Calculated properties

Fe₂Pt₉Zn intermetallic in P4/mmm, #123 by DFT-r2SCAN => average Bader charge of Fe 1.06 e, average Bader charge of Pt -0.32 e, average Bader charge of Zn 0.79 e
LaSc₄Ag₅ intermetallic in P4/mmm, #123 by DFT-r2SCAN => resistivity–mean free path product along the worst axis 26.6 ×10⁻¹⁶ Ω m²
CsBa₂Nb₃O₁₀ (cesium barium niobium oxide) in P4/mmm, #123 by DFT-r2SCAN => cesium 5p occupation number per atom 6.0, VBM-referenced center of mass of the occupied Cs 5p partial DOS -6.48 eV, barium 5p occupation number per atom 5.9, VBM-referenced center of mass of the occupied Ba 5p partial DOS -10.16 eV, niobium 4d occupation number per atom 2.6, VBM-referenced center of mass of the occupied Nb 4d partial DOS -3.41 eV
Rb₂YNpSe₄ (rubidium yttrium neptunium selenide) in P2/m, #10 by r2SCAN+rVV10 => average volume per atom 31 Å³ per atom
Rh₆Ga₅Ge (rhodium gallium germanide) in Cmmm, #65 by DFT-r2SCAN => intraband plasma frequency 5.28 eV, square root of the mean-square Fermi velocity 6.45 ×10⁵ m/s, product of resistivity and mean free path 12.1 ×10⁻¹⁶ Ω m², ħω_p,min 4.60 eV, largest intraband plasma frequency 6.42 eV, best-axis ρλ 7.71 ×10⁻¹⁶ Ω m²
K₃PtH₅ (potassium platinum hydride) in P4/mbm, #127 by DFT-r2SCAN => average Bader charge of K 0.80 e, average Bader charge of Pt -0.23 e, average Bader charge of H -0.44 e
CsTi2Cl7 in P2/c by r2SCAN+U+rVV10 => cesium 5p occupation number per atom 6.0, VBM-referenced center of mass of the occupied Cs 5p partial DOS -7.17 eV, titanium 3d occupation number per atom 2.4, VBM-referenced center of mass of the occupied Ti 3d partial DOS -2.37 eV, chlorine 3p occupation number per atom 5.5, VBM-referenced center of mass of the occupied Cl 3p partial DOS -3.00 eV
LaCoGa4 in Cmcm by DFT-r2SCAN => reflectivity (450 nm) 57 %, reflectivity (550 nm) 61 %, reflectivity (633 nm) 60 %, reflectivity (650 nm) 60 %
CaNa₂AsF in P4/mmm, #123 by DFT-r2SCAN => hole effective mass mh* in the (001) plane 0.32 m_e, effective mass of holes in the c direction 8.0 m_e
CaPaBr₆ (calcium protactinium bromide) in C2/m, #12 by r2SCAN+rVV10 => effective mass of electrons in the [101] direction 2.3 m_e, effective mass of electrons in the [101̄] direction 46 m_e
LaNiRhGe2 in I-4m2 by DFT-r2SCAN => density of states at the Fermi energy 0.51 per eV per atom
C₁₆H₁₆Cl₂N₂O₃ in P1̄, #2 by r2SCAN+rVV10 => average volume per atom 10 Å³ per atom
HgSr₂O₂Br₂ in C2/m, #12 by DFT-r2SCAN => energy above the hull (EAH) 0.0 meV atom⁻¹, E_coh per atom 3.93 eV/atom, theoretical density 5.71 g cm⁻³, ΔHf (incl. SOC) -2.164 eV/atom
MgRuGa₅ intermetallic in P4/mmm, #123 by DFT-r2SCAN => average Bader charge of Mg 1.63 e, average Bader charge of Ru -1.03 e, average Bader charge of Ga -0.12 e
AcInF₆ (actinium indium fluoride) in Fm3̄m, #225 by DFT-r2SCAN => energy separation ΔE to the next valence band 0.00 eV
Sc₂Ir₅SnSi₂ (scandium iridium tin silicide) in P4/mbm, #127 by DFT-r2SCAN => elastic modulus c11 338 GPa, elastic modulus c12 139 GPa, elastic modulus c13 149 GPa, elastic modulus c33 406 GPa, elastic modulus c44 108 GPa, elastic modulus c66 126 GPa
Y₃Rh₄Sn₄ intermetallic in Immm, #71 by DFT-r2SCAN => wavelength at the reflectance minimum 420 nm, reflectance at the dip minimum 37 %
Ba2Sn3Ge2 in C2/m by DFT-r2SCAN => elastic modulus c46 -1.1 GPa
Ba₃Pd₄In₂ intermetallic in C2/m, #12 by DFT-r2SCAN => unscreened Drude plasma frequency ħω_p 2.89 eV, smallest principal Drude plasma energy ħω_p 2.17 eV, energy of the lowest plasmon mode 9.39 eV, negative of the ratio of the real to the imaginary part of the permittivity at 633 nm 0.17, total solar absorptance of an opaque surface 45 %, visible transmittance T_vis at a film thickness of 10 nm 36 %
ordered Mg₃Ga₀.₅Al₀.₅ in Amm2, #38 by DFT-r2SCAN => average QTAIM atomic volume of Mg 10.0 Å3, average QTAIM atomic volume of Ga 39.9 Å3, average QTAIM atomic volume of Al 44.5 Å3
Rb₃AgF₄ (rubidium silver fluoride) in Pmn2₁, #31 by DFT-r2SCAN => closest Ag–F contact distance 2.34 Å, closest Rb–F contact distance 2.69 Å
Ba2CaAu3Sn4 in P-4m2 by DFT-r2SCAN => average volume per atom 28 Å³ per atom
PdAg3 in I4/mmm by DFT-r2SCAN => K0 121 GPa
NbMn₄Fe intermetallic in F4̄3m, #216 by DFT-r2SCAN => shear modulus 90.8 GPa, modulus of elasticity 221 GPa, negative ratio of transverse to axial strain 0.22, theoretical density 7.69 g cm⁻³, bulk modulus of elasticity 131 GPa, universal anisotropic index 0.00